Calculated properties

1. rhombohedral Pt$_2$CuTe$_2$ [R$\bar{3}$m]: DFT (r2SCAN) E$_{form}$ -0.20 eV/atom
2. monoclinic Sn$_2$GeO$_4$ [P2$_1$/c]: hybrid DFT (HSE06) E$_{form}$ -1.40 eV/atom